Relaxed structures from a DFT study of Si on C's site near the interface of nitrided SiO2 on the polar faces of 4H-SiC

They can include metastable forms and reference structures, such as a clean host or a free molecule. Learned potentials proposed many of the starting structures, and made any amorphous part.

A periodic cell (C82H3N13O62Si123), relaxed in r2SCAN:
283
Lattice="11.0972 0 0 -0.4268 11.089 0 -0.4669 -0.38 26.8402" pbc="T T T"
Si 6.353 6.514 0.411
C 7.992 0.694 0.557
C 2.02 2.057 0.719
C 3.224 7.315 0.702
C 0.179 7.958 0.69
C 10.137 2.933 0.812
N 4.994 1.396 0.948
C 1.236 5.055 0.871
N 8.43 8.862 0.904
N 5.379 9.672 0.883
N 10.56 10.994 0.914
N 7.12 3.537 1.001
N 4.141 4.232 0.989
N 9.338 5.802 1.028
N 2.438 10.269 0.955
Si 9.733 1.14 1.324
Si 4.915 7.999 1.283
Si 1.957 8.57 1.322
Si 10.072 9.33 1.318
Si 7.109 10.031 1.27
Si 1.576 0.341 1.379
Si 6.689 1.867 1.377
Si 3.727 2.57 1.39
Si 0.769 3.334 1.434
Si 8.794 4.124 1.449
Si 2.949 5.515 1.437
Si 8.216 7.132 1.416
Si 4.118 10.807 1.39
Si 5.802 4.635 1.466
Si -0.107 6.245 1.482
C 9.685 1.135 3.228
C 4.994 7.788 3.203
C 1.993 8.501 3.23
C 10.139 9.248 3.231
C 7.131 10.03 3.197
C 1.579 0.386 3.269
C 6.709 1.843 3.268
C 3.708 2.584 3.286
C 0.75 3.337 3.303
C 8.838 4.086 3.312
C 5.855 4.804 3.325
C 2.889 5.565 3.304
C -0.099 6.292 3.334
C 8.008 7.063 3.287
C 4.133 10.742 3.276
Si 6.274 0.133 3.9
Si 3.282 0.871 3.922
Si 0.301 1.609 3.9
Si 8.407 2.35 3.904
Si 5.424 3.074 3.928
Si 2.457 3.831 3.928
Si 10.556 4.565 3.933
Si 7.564 5.327 3.918
Si 4.59 6.064 3.901
Si 1.604 6.792 3.921
Si 9.712 7.544 3.925
Si 6.709 8.298 3.854
Si 3.707 9.013 3.878
Si 0.73 9.745 3.89
Si 8.842 10.489 3.86
C 6.279 0.134 5.798
C 3.291 0.874 5.81
C 0.303 1.609 5.791
C 8.415 2.351 5.796
C 5.435 3.087 5.81
C 2.452 3.836 5.81
C 10.555 4.571 5.812
C 7.563 5.326 5.803
C 4.588 6.064 5.793
C 1.597 6.794 5.81
C 9.699 7.539 5.807
C 6.702 8.281 5.77
C 3.713 9.005 5.785
C 0.734 9.738 5.787
C 8.841 10.481 5.766
Si 1.584 0.372 6.414
Si 9.693 1.111 6.405
Si 6.711 1.856 6.43
Si 3.729 2.6 6.428
Si 0.74 3.337 6.419
Si 8.838 4.086 6.412
Si 5.858 4.824 6.425
Si 2.884 5.566 6.422
Si -0.119 6.305 6.421
Si 7.985 7.05 6.421
Si 5.001 7.784 6.42
Si 2.013 8.515 6.434
Si 10.124 9.26 6.422
Si 7.133 9.995 6.414
Si 4.144 10.729 6.427
C 1.587 0.366 8.292
C 9.694 1.105 8.284
C 6.712 1.861 8.318
C 3.736 2.604 8.304
C 0.741 3.338 8.299
C 8.832 4.09 8.286
C 5.854 4.823 8.315
C 2.885 5.564 8.302
C -0.126 6.31 8.297
C 7.987 7.045 8.316
C 4.999 7.778 8.314
C 2.011 8.513 8.331
C 10.125 9.262 8.315
C 7.133 9.993 8.309
C 4.144 10.727 8.322
Si -0.113 -0.104 8.945
Si 7.992 0.628 8.943
Si 5.002 1.367 8.949
Si 2.038 2.081 8.899
Si 10.098 2.839 8.876
Si 7.136 3.594 8.943
Si 1.17 5.096 8.899
Si 9.273 5.806 8.939
Si 6.278 6.548 8.949
Si 8.418 8.772 8.947
Si 4.151 4.329 8.955
Si 3.295 7.281 8.963
Si 0.297 8.023 8.96
Si 5.426 9.495 8.953
Si 2.434 10.237 8.964
C 10.09 2.837 10.726
C -0.105 -0.096 10.85
C 7.994 0.633 10.841
C 4.998 1.367 10.843
C 2.048 2.07 10.76
C 7.143 3.599 10.838
C 1.17 5.107 10.76
C 9.276 5.802 10.842
C 6.281 6.546 10.846
C 8.42 8.779 10.842
C 4.153 4.33 10.863
C 3.286 7.272 10.87
C 0.285 8.019 10.869
C 5.42 9.485 10.854
C 2.428 10.232 10.874
Si 0.736 3.336 11.164
Si 9.714 1.145 11.449
Si 6.706 1.874 11.45
Si 8.87 4.066 11.448
Si 7.995 7.049 11.446
Si 1.593 0.396 11.511
Si 3.709 2.602 11.47
Si 5.87 4.823 11.486
Si 2.85 5.542 11.496
Si -0.116 6.278 11.497
Si 4.992 7.753 11.501
Si 1.99 8.498 11.495
Si 10.123 9.282 11.487
Si 7.126 9.999 11.465
Si 4.146 10.727 11.47
C 0.738 3.33 12.889
C 9.73 1.173 13.349
C 6.69 1.885 13.318
C 8.003 7.059 13.312
C 3.693 2.613 13.378
C 8.906 4.052 13.37
C 5.909 4.833 13.4
C 2.829 5.505 13.431
C 4.974 7.724 13.423
C 1.974 8.489 13.379
C 10.118 9.315 13.398
C 7.117 10.008 13.352
C 4.143 10.713 13.358
C 1.596 0.418 13.501
C -0.123 6.255 13.451
Si 0.364 1.841 13.913
Si 8.411 2.36 13.939
Si 2.218 3.738 13.9
Si -0.369 4.386 13.915
Si 7.665 5.332 13.935
Si 3.69 8.985 13.937
Si 6.263 0.159 13.952
Si 3.338 0.888 14.009
Si 5.428 3.128 13.995
Si 9.682 7.585 13.967
Si 6.704 8.264 13.983
Si 8.81 10.555 13.961
Si 4.554 5.964 14.06
Si 1.574 6.736 14.084
Si 0.724 9.746 14.081
C 0.742 3.304 15.21
H 6.715 8.257 15.464
O 3.639 0.965 15.633
O 8.391 2.194 15.58
O 7.949 5.457 15.551
O 3.496 8.947 15.561
O 8.559 10.742 15.598
N 6.308 0.405 15.695
O 4.543 5.676 15.699
N 9.509 7.782 15.679
N 5.382 3.1 15.757
N 0.745 9.433 15.83
N 1.642 6.8 15.859
Si 7.925 0.757 16.209
Si 5.061 1.457 16.288
H 0.729 3.278 16.3
Si 2.144 8.441 16.302
Si 8.983 6.329 16.442
Si 5.006 4.492 16.733
O 10.355 5.451 16.705
Si -0.613 8.778 16.707
Si 0.621 6.254 17.165
O 6.105 5.185 17.715
O 0.047 7.683 17.724
O 7.908 0.879 17.789
O 3.91 3.915 17.825
O 8.205 6.79 17.753
O 2.613 8.42 17.828
O 9.764 9.682 17.839
O 4.896 1.49 17.899
Si 6.854 6.365 18.521
O 1.195 5.651 18.579
Si 3.988 2.564 18.732
O 5.94 7.692 18.704
O 0.262 0.653 18.839
O 2.501 1.983 18.96
Si 10 10.465 19.229
Si 7.612 0.39 19.293
O 6.007 10.357 19.337
Si 2.466 8.851 19.363
O 2.058 10.416 19.367
Si 1.709 0.736 19.57
O 8.986 -0.263 19.792
Si 5.526 8.852 19.761
O 7.413 5.816 19.927
O 10.131 6.181 19.983
Si 0.67 6.371 19.978
O 3.936 8.784 20.023
O 1.424 7.827 20.081
O 7.416 1.736 20.163
O 4.658 2.749 20.176
O -0.388 9.806 20.57
Si 8.81 5.54 20.695
O 8.873 3.918 20.896
O 1.414 0.86 21.173
O 6.236 8.474 21.159
Si 7.884 2.72 21.374
O 1.109 5.649 21.362
Si 5.086 2.522 21.709
Si 0.198 10.675 21.834
O 6.48 3.327 21.947
O 5.426 0.992 22.146
O 8.695 6.265 22.124
O 7.566 10.499 22.15
O 8.653 1.879 22.53
Si 6.635 9.239 22.51
O 3.829 2.938 22.623
O 10.514 0.06 22.773
O 1.247 9.904 22.801
Si 8.964 0.362 23.013
Si 1.202 5.737 22.967
O 6.355 5.852 23.225
O 5.344 9.78 23.309
O 1.71 4.288 23.445
Si 7.763 6.661 23.358
O 2.262 6.857 23.438
O 7.461 8.236 23.43
Si 5.282 0.203 23.555
O -0.161 6.098 23.737
O 3.724 0.176 23.903
Si 3.083 3.588 23.887
Si 2.02 10.331 24.169
O 4.15 4.681 24.412
Si 5.258 5.844 24.402
O 4.545 7.3 24.481
O 8.616 0.019 24.576
O 8.553 6.419 24.736
Si 2.96 7.48 24.745
O 6.132 0.873 24.785
O 2.52 9.006 24.927
O 2.618 2.541 25.033
O 1.502 0.119 25.135
Si 10.061 6.026 25.095
O -0.069 2.135 25.216
O 8.258 2.366 25.369
Si 7.592 0.864 25.525
O 9.981 4.449 25.484
Si 1.416 1.644 25.68
O 6.138 5.676 25.725
Si 9.728 2.895 25.836
O 2.605 6.667 26.114
O -0.364 7.144 26.113
H 0.804 4.689 26.621

A periodic cell (C82H3N13O62Si123, charge +1, net moment 1 μB), relaxed in r2SCAN:
283
Lattice="11.0972 0 0 -0.4268 11.089 0 -0.4669 -0.38 26.8402" pbc="T T T"
Si 6.333 6.496 0.416
C 7.997 0.696 0.553
C 2.021 2.057 0.713
C 3.25 7.282 0.66
C 0.202 7.948 0.667
C 10.136 2.938 0.807
N 4.998 1.396 0.944
C 1.235 5.051 0.861
N 8.441 8.858 0.907
N 5.388 9.679 0.88
N 10.565 10.996 0.908
N 7.121 3.536 0.999
N 4.145 4.224 0.983
N 9.314 5.818 1.03
N 2.45 10.272 0.95
Si 9.734 1.145 1.32
Si 4.929 8.036 1.307
Si 1.979 8.588 1.327
Si 10.091 9.338 1.314
Si 7.122 10.045 1.273
Si 1.579 0.347 1.373
Si 6.694 1.863 1.375
Si 3.726 2.562 1.387
Si 0.768 3.33 1.431
Si 2.951 5.492 1.435
Si 8.228 7.158 1.436
Si 4.124 10.819 1.39
Si 8.791 4.119 1.451
Si 5.8 4.613 1.478
Si -0.105 6.242 1.472
C 9.689 1.135 3.222
C 4.992 7.787 3.195
C 2.001 8.497 3.221
C 10.143 9.245 3.222
C 7.135 10.031 3.194
C 1.583 0.384 3.262
C 6.712 1.842 3.264
C 3.709 2.582 3.281
C 0.751 3.335 3.297
C 8.838 4.086 3.309
C 5.853 4.8 3.326
C 2.89 5.562 3.295
C -0.102 6.289 3.322
C 7.993 7.061 3.287
C 4.137 10.743 3.272
Si 6.277 0.137 3.903
Si 3.284 0.873 3.923
Si 0.303 1.608 3.898
Si 8.409 2.348 3.905
Si 5.424 3.068 3.932
Si 2.457 3.826 3.928
Si 10.556 4.561 3.932
Si 7.561 5.318 3.924
Si 4.588 6.058 3.903
Si 1.605 6.787 3.917
Si 9.718 7.544 3.922
Si 6.709 8.307 3.865
Si 3.706 9.023 3.886
Si 0.732 9.749 3.889
Si 8.845 10.492 3.86
C 6.281 0.133 5.796
C 3.293 0.872 5.807
C 0.305 1.607 5.785
C 8.417 2.349 5.792
C 5.435 3.085 5.809
C 2.453 3.835 5.805
C 10.555 4.569 5.806
C 7.563 5.324 5.801
C 4.588 6.064 5.789
C 1.596 6.792 5.801
C 9.696 7.537 5.799
C 6.701 8.28 5.769
C 3.715 9.004 5.782
C 0.736 9.736 5.78
C 8.842 10.479 5.761
Si 1.585 0.372 6.414
Si 9.695 1.11 6.406
Si 6.713 1.856 6.434
Si 3.73 2.599 6.43
Si 0.741 3.335 6.419
Si 8.839 4.083 6.415
Si 5.857 4.822 6.428
Si 2.884 5.563 6.423
Si -0.119 6.3 6.42
Si 7.984 7.047 6.424
Si 5.001 7.782 6.424
Si 2.013 8.512 6.435
Si 10.124 9.259 6.422
Si 7.135 9.996 6.418
Si 4.146 10.729 6.431
C 1.587 0.365 8.288
C 9.695 1.104 8.28
C 6.713 1.861 8.316
C 3.737 2.604 8.301
C 0.741 3.337 8.294
C 8.833 4.089 8.283
C 5.854 4.822 8.312
C 2.885 5.564 8.297
C -0.127 6.309 8.291
C 7.987 7.045 8.312
C 4.999 7.778 8.311
C 2.012 8.512 8.326
C 10.125 9.26 8.31
C 7.134 9.993 8.306
C 4.145 10.726 8.319
Si -0.112 -0.105 8.946
Si 7.993 0.628 8.945
Si 2.039 2.08 8.9
Si 10.098 2.838 8.877
Si 7.137 3.593 8.944
Si 1.171 5.095 8.898
Si 9.274 5.804 8.94
Si 8.418 8.771 8.948
Si 5.003 1.367 8.951
Si 4.151 4.328 8.957
Si 6.279 6.546 8.951
Si 3.295 7.28 8.964
Si 0.298 8.022 8.961
Si 5.427 9.494 8.956
Si 2.435 10.236 8.966
C 10.091 2.837 10.723
C -0.105 -0.096 10.847
C 7.994 0.633 10.838
C 4.998 1.368 10.84
C 2.049 2.07 10.757
C 7.144 3.599 10.835
C 1.17 5.108 10.755
C 9.277 5.802 10.838
C 6.281 6.546 10.843
C 8.421 8.779 10.838
C 4.153 4.33 10.86
C 3.286 7.272 10.867
C 0.285 8.019 10.865
C 5.421 9.485 10.851
C 2.429 10.232 10.871
Si 0.736 3.337 11.164
Si 8.87 4.066 11.45
Si 7.995 7.049 11.447
Si 1.593 0.396 11.514
Si 9.714 1.145 11.45
Si 6.706 1.874 11.452
Si 3.709 2.603 11.472
Si 5.87 4.824 11.488
Si 2.85 5.542 11.497
Si -0.116 6.278 11.498
Si 4.992 7.753 11.503
Si 1.99 8.498 11.496
Si 10.123 9.282 11.488
Si 7.126 9.999 11.466
Si 4.146 10.728 11.471
C 0.739 3.331 12.887
C 9.732 1.173 13.347
C 6.691 1.885 13.317
C 8.004 7.059 13.309
C 3.694 2.614 13.376
C 8.907 4.052 13.367
C 5.909 4.833 13.398
C 2.83 5.505 13.428
C -0.122 6.255 13.448
C 4.974 7.724 13.421
C 1.974 8.49 13.376
C 10.118 9.315 13.394
C 7.118 10.009 13.351
C 4.144 10.714 13.357
C 1.597 0.418 13.498
Si 0.364 1.842 13.913
Si 8.411 2.361 13.94
Si 2.219 3.739 13.901
Si -0.369 4.386 13.915
Si 7.666 5.332 13.935
Si 3.691 8.987 13.937
Si 6.263 0.16 13.954
Si 3.339 0.889 14.01
Si 5.429 3.129 13.997
Si 9.682 7.585 13.967
Si 6.704 8.264 13.984
Si 8.81 10.556 13.961
Si 4.555 5.965 14.06
Si 1.575 6.738 14.084
Si 0.724 9.747 14.081
C 0.743 3.304 15.208
O 7.95 5.456 15.549
H 6.715 8.257 15.464
O 3.641 0.967 15.632
O 8.393 2.194 15.579
O 3.496 8.95 15.559
O 8.561 10.742 15.596
N 6.309 0.406 15.695
O 4.544 5.677 15.697
N 9.508 7.781 15.677
N 5.383 3.102 15.755
N 0.743 9.434 15.828
N 1.645 6.803 15.856
Si 7.927 0.757 16.21
Si 5.062 1.458 16.29
H 0.73 3.277 16.297
Si 2.144 8.445 16.302
Si 8.986 6.326 16.44
Si 5.008 4.494 16.733
O 10.36 5.45 16.696
Si -0.615 8.778 16.707
Si 0.623 6.254 17.16
O 6.109 5.187 17.713
O 0.048 7.682 17.721
O 7.911 0.879 17.789
O 3.911 3.918 17.823
O 8.214 6.784 17.755
O 2.613 8.428 17.827
O 9.759 9.68 17.838
O 4.899 1.494 17.901
Si 6.859 6.365 18.519
O 1.197 5.651 18.573
Si 3.991 2.57 18.732
O 5.951 7.695 18.701
O 0.273 0.646 18.832
O 2.506 1.987 18.967
Si 10.003 10.465 19.224
Si 7.618 0.394 19.294
O 6.015 10.359 19.344
Si 2.473 8.854 19.364
O 2.07 10.419 19.381
Si 1.715 0.737 19.571
O 8.995 -0.252 19.798
Si 5.533 8.852 19.758
O 7.415 5.816 19.928
O 10.137 6.187 19.988
Si 0.676 6.374 19.969
O 3.944 8.779 20.022
O 1.432 7.828 20.082
O 7.421 1.741 20.166
O 4.664 2.763 20.176
O -0.386 9.801 20.566
Si 8.814 5.545 20.693
O 8.883 3.925 20.905
O 1.41 0.862 21.174
O 6.239 8.47 21.159
Si 7.894 2.724 21.373
O 1.12 5.645 21.354
Si 5.097 2.531 21.704
Si 0.198 10.673 21.826
O 6.491 3.329 21.954
O 5.423 0.998 22.142
O 8.694 6.274 22.123
O 7.558 10.507 22.156
O 8.664 1.882 22.532
Si 6.628 9.244 22.505
O 3.848 2.955 22.63
O 10.517 0.048 22.775
O 1.25 9.903 22.797
Si 8.969 0.363 23.006
Si 1.212 5.738 22.952
O 6.355 5.859 23.238
O 5.331 9.779 23.304
Si 7.764 6.676 23.352
O 2.272 6.862 23.429
O 7.448 8.246 23.441
Si 5.278 0.206 23.547
O 1.72 4.298 23.454
O -0.149 6.105 23.731
O 3.723 0.186 23.909
Si 3.092 3.593 23.889
Si 2.017 10.341 24.159
O 4.151 4.687 24.442
Si 5.259 5.845 24.407
O 4.546 7.301 24.532
O 8.627 0.027 24.577
O 8.557 6.434 24.734
Si 2.956 7.498 24.728
O 6.132 0.87 24.782
O 2.515 9.016 24.929
O 2.621 2.546 25.036
O 1.498 0.122 25.134
Si 10.064 6.029 25.076
O -0.068 2.147 25.214
O 8.252 2.376 25.371
Si 7.593 0.869 25.51
O 9.976 4.462 25.494
Si 1.417 1.649 25.669
O 6.142 5.681 25.742
Si 9.725 2.901 25.827
O 2.572 6.682 26.112
O -0.357 7.155 26.104
H 0.803 4.678 26.61

A periodic cell (C82H3N13O62Si123, charge +1, net moment 1 μB), relaxed in r2SCAN:
283
Lattice="11.0972 0 0 -0.4268 11.089 0 -0.4669 -0.38 26.8402" pbc="T T T"
Si 6.507 6.297 0.337
C 7.979 0.646 0.556
C 0.298 8.022 0.618
C 1.959 2.062 0.707
C 3.386 7.279 0.661
C 10.047 2.953 0.828
N 8.134 5.73 0.754
N 4.94 1.315 0.941
C 1.197 5.085 0.862
N 8.466 8.823 0.897
N 5.427 9.594 0.9
N 2.46 10.264 0.941
N 10.551 11.005 0.899
N 6.955 3.371 0.961
N 4.053 4.166 0.962
Si 9.701 1.137 1.33
Si 2.071 8.568 1.295
Si 10.124 9.346 1.294
Si 7.133 10 1.278
Si 1.571 0.338 1.362
Si 6.617 1.743 1.381
Si 3.669 2.508 1.384
Si 0.702 3.351 1.431
Si 8.527 4.059 1.385
Si 5.696 4.516 1.392
Si 2.945 5.499 1.413
Si 5.093 7.92 1.371
Si 4.127 10.739 1.391
Si 0.025 6.403 1.541
Si 8.469 7.194 1.565
C 9.686 1.123 3.222
C 8.804 4.098 3.244
C 5.027 7.765 3.247
C 2.023 8.481 3.209
C 10.165 9.236 3.214
C 7.154 10.006 3.201
C 1.588 0.373 3.251
C 6.699 1.801 3.266
C 3.7 2.559 3.273
C 0.737 3.335 3.288
C 5.846 4.794 3.257
C 2.895 5.554 3.28
C 8.044 7.06 3.337
C 4.148 10.706 3.275
C -0.091 6.296 3.36
Si 6.283 0.102 3.915
Si 3.293 0.845 3.919
Si 0.305 1.598 3.891
Si 8.399 2.337 3.883
Si 5.421 3.052 3.908
Si 2.452 3.816 3.916
Si 10.534 4.551 3.905
Si 7.549 5.314 3.907
Si 4.598 6.04 3.901
Si 1.638 6.783 3.932
Si 6.731 8.294 3.893
Si 3.728 8.991 3.896
Si 0.756 9.733 3.881
Si 8.858 10.479 3.865
Si 9.743 7.556 3.977
C 6.289 0.115 5.803
C 3.302 0.857 5.802
C 0.312 1.598 5.777
C 8.419 2.346 5.774
C 5.439 3.078 5.79
C 2.454 3.825 5.794
C 10.547 4.563 5.786
C 7.56 5.316 5.788
C 4.594 6.045 5.787
C 1.609 6.782 5.81
C 9.714 7.536 5.831
C 6.716 8.27 5.786
C 3.723 8.988 5.791
C 0.748 9.725 5.777
C 8.854 10.468 5.764
Si 1.593 0.361 6.412
Si 9.701 1.104 6.399
Si 6.716 1.846 6.423
Si 3.734 2.588 6.421
Si 0.74 3.328 6.409
Si 8.837 4.077 6.407
Si 5.861 4.809 6.427
Si 2.893 5.548 6.426
Si -0.11 6.29 6.427
Si 7.993 7.036 6.434
Si 5.01 7.766 6.429
Si 2.024 8.504 6.444
Si 10.139 9.258 6.437
Si 7.147 9.985 6.429
Si 4.152 10.714 6.436
C 1.594 0.356 8.286
C 9.7 1.098 8.275
C 6.719 1.853 8.308
C 3.743 2.595 8.293
C 0.745 3.33 8.286
C 8.838 4.081 8.277
C 5.861 4.811 8.311
C 2.892 5.552 8.298
C -0.118 6.297 8.295
C 7.995 7.033 8.318
C 5.007 7.765 8.314
C 2.018 8.502 8.332
C 10.135 9.255 8.319
C 7.142 9.984 8.312
C 4.151 10.716 8.322
Si -0.105 -0.11 8.949
Si 7.999 0.621 8.945
Si 5.009 1.358 8.949
Si 2.044 2.072 8.895
Si 10.104 2.831 8.873
Si 7.143 3.583 8.943
Si 1.178 5.084 8.901
Si 9.281 5.794 8.944
Si 4.158 4.317 8.957
Si 6.285 6.535 8.955
Si 3.302 7.269 8.968
Si 0.305 8.012 8.967
Si 8.427 8.762 8.954
Si 5.434 9.484 8.959
Si 2.441 10.228 8.969
C 10.098 2.829 10.72
C -0.098 -0.103 10.848
C 8.001 0.626 10.838
C 5.005 1.359 10.839
C 2.055 2.062 10.753
C 7.151 3.59 10.834
C 1.178 5.098 10.758
C 9.285 5.793 10.841
C 6.288 6.537 10.846
C 8.428 8.77 10.843
C 4.16 4.321 10.86
C 3.292 7.263 10.87
C 0.292 8.01 10.869
C 5.427 9.476 10.854
C 2.435 10.223 10.874
Si 0.743 3.327 11.165
Si 1.601 0.389 11.515
Si 9.721 1.138 11.45
Si 6.712 1.866 11.452
Si 3.716 2.594 11.472
Si 8.878 4.057 11.45
Si 5.878 4.814 11.489
Si 2.857 5.533 11.5
Si -0.108 6.268 11.502
Si 8.003 7.039 11.451
Si 4.999 7.744 11.505
Si 1.997 8.489 11.501
Si 10.131 9.274 11.491
Si 7.133 9.992 11.468
Si 4.153 10.719 11.473
C 0.745 3.322 12.888
C 9.738 1.165 13.347
C 6.697 1.878 13.318
C 8.01 7.051 13.313
C 3.701 2.605 13.377
C 8.913 4.044 13.367
C 5.916 4.826 13.399
C 2.837 5.497 13.433
C 4.981 7.717 13.424
C 1.98 8.481 13.382
C 10.124 9.307 13.398
C 7.124 10.002 13.353
C 4.151 10.706 13.36
C 1.603 0.411 13.501
C -0.115 6.247 13.453
Si 0.37 1.833 13.914
Si 8.418 2.353 13.939
Si 2.225 3.73 13.902
Si -0.362 4.377 13.916
Si 7.674 5.324 13.938
Si 3.696 8.979 13.941
Si 6.27 0.154 13.958
Si 3.346 0.882 14.013
Si 5.435 3.123 13.999
Si 9.689 7.577 13.971
Si 6.711 8.257 13.985
Si 8.817 10.549 13.962
Si 4.563 5.958 14.061
Si 1.581 6.729 14.093
Si 0.729 9.739 14.084
C 0.749 3.295 15.21
H 6.721 8.25 15.466
O 3.649 0.963 15.635
O 8.401 2.189 15.578
O 7.961 5.445 15.553
O 3.499 8.942 15.564
O 8.568 10.737 15.598
N 6.317 0.404 15.701
O 4.556 5.677 15.699
N 9.516 7.771 15.681
N 5.39 3.1 15.758
N 0.746 9.428 15.832
N 1.649 6.795 15.868
Si 7.937 0.754 16.212
Si 5.069 1.458 16.295
H 0.735 3.27 16.299
Si 2.147 8.439 16.308
Si 8.994 6.317 16.446
Si 5.015 4.495 16.736
O 10.369 5.444 16.712
Si -0.612 8.772 16.712
Si 0.629 6.251 17.18
O 6.108 5.19 17.724
O 0.053 7.682 17.731
O 7.929 0.879 17.791
O 3.91 3.921 17.82
O 8.22 6.776 17.759
O 2.609 8.43 17.834
O 9.755 9.671 17.844
O 4.904 1.499 17.907
Si 6.862 6.371 18.525
O 1.194 5.653 18.602
Si 3.987 2.575 18.731
O 5.961 7.71 18.693
O 0.267 0.642 18.823
O 2.502 1.988 18.956
Si 10.002 10.461 19.227
Si 7.63 0.406 19.299
O 6.019 10.379 19.348
Si 2.474 8.859 19.37
O 2.064 10.423 19.389
Si 1.708 0.742 19.564
Si 5.537 8.867 19.748
O 8.997 -0.256 19.811
O 7.413 5.833 19.941
O 10.134 6.216 20.006
Si 0.673 6.382 19.997
O 3.95 8.794 20.015
O 1.445 7.827 20.102
O 7.454 1.767 20.158
O 4.646 2.777 20.182
O -0.379 9.804 20.57
Si 8.81 5.588 20.72
O 8.894 3.969 20.951
O 1.391 0.884 21.165
O 6.236 8.48 21.152
Si 7.908 2.749 21.376
O 1.089 5.657 21.4
Si 5.106 2.562 21.704
Si 0.194 10.69 21.826
O 6.501 3.357 21.933
O 5.436 1.028 22.135
O 8.686 6.368 22.128
O 7.524 10.515 22.177
O 8.658 1.892 22.539
Si 6.576 9.259 22.506
O 3.89 3.006 22.662
O 10.499 0.05 22.767
O 1.257 9.951 22.807
Si 8.954 0.369 23.008
Si 1.123 5.775 23.001
O 6.414 5.791 23.281
O 5.262 9.799 23.278
Si 7.752 6.71 23.375
Si 5.255 0.237 23.534
O 1.999 4.556 23.545
O 7.348 8.258 23.476
O 1.711 7.159 23.575
O -0.301 5.705 23.751
O 3.698 0.292 23.888
O 4.208 7.118 23.889
Si 3.225 3.637 23.975
Si 2.024 10.409 24.16
Si 5.191 5.915 24.312
O 8.631 0.036 24.585
O 4.409 4.539 24.635
Si 2.839 7.559 24.641
O 6.117 0.852 24.787
O 8.555 6.526 24.761
O 2.623 9.121 24.934
O 2.593 2.594 25.045
O 1.462 0.181 25.113
Si 10.015 6 25.121
O -0.092 2.284 25.219
O 8.204 2.37 25.38
Si 7.573 0.847 25.517
Si 1.379 1.704 25.662
O 5.884 6.415 25.68
O 9.762 4.531 25.762
Si 9.653 2.921 25.873
O 2.822 6.736 26.064
O -0.294 7.124 26.077
H 0.756 4.735 26.613
